First-principles data

At the r2SCAN meta-GGA level, the (100) surface of LiAuGe2Cl6 in Pa-3 shows a specific surface energy of 0.1 J m-2.

According to a learned potential, at 300 K with vibrations, on a structure that the potential relaxed and DFT didn't, ZnCd₂Cu₄ in R3̄ has a V(300 K) from an ML potential including phonons of 14.72 A^3/atom.

According to r²SCAN+D4, V₂Ga₂PtTe₇ in P6₃/mmc has a K0 of 33 GPa.

According to r2SCAN meta-GGA, CuZr₃O in Cmcm has a net magnetic moment μ of 0.0 μ_B/atom.